ZrAg2In (P4mm, no. 99); DFT-PBEsol; DOS within ~0.2 eV of EF 0.601 states/eV per atom; average Fermi velocity 4.809 10⁵ m/s; G_VRH 28.27 GPa; modulus of elasticity (Hill average) 78.07 GPa; elastic stiffness coefficient c11 125.1 GPa; elastic stiffness coefficient c12 96.89 GPa
Ga4AlN2As3 (R3m, no. 160); DFT (r2SCAN) (remark: doubtful: it includes the strain energy of another functional's geometry); formation enthalpy -0.31 eV atom⁻¹
HgZn6S5Se2 (Cm, no. 8), arsenic-for-sulfur substitution (site 1 of 5), 1 in every 15 substituted; hybrid DFT (HSE06); calculated largest energy gap near the Fermi level 1.112 eV; calculated energy gap between occupied and unoccupied states 0.000 eV
SrTa4O11 (P6_322, no. 182), carbon-for-oxygen substitution (site 3 of 3), 1 in every 22 substituted; hybrid DFT (HSE06); a 6.308 Å; c lattice constant 12.46 Å; mean dopant-site bond length (CN = 2) 2.134 Å; change in average atomic volume 1.638 %
(11-20)-oriented BaLaNO surface (R3m, no. 160), film thickness 9.4 Å; hybrid DFT (HSE06); calculated direct band gap 1.546 eV
Rh5Al (Cmmm); DFT-PBEsol; formation enthalpy -0.30 eV atom⁻¹
La4B2O5 (C2/m); TPSS (remark: doubtful: it includes the strain energy of another functional's geometry); formation enthalpy -2.40 eV atom⁻¹
wurtz-kesterite Li2CoSnS4, neutral vacancy on the tin sublattice, 32 atoms/cell; hybrid DFT (HSE06); mean outward displacement of first-shell atoms from the defect site 0.226 Å; largest displacement of a host atom 0.295 Å